Within PBEsol+D3(BJ), Cu2CdGeSe2Te2 (space group No. 5) (remark: doubtful: it includes the strain energy of another functional's geometry) is found to have an E_form of -0.12 eV/atom.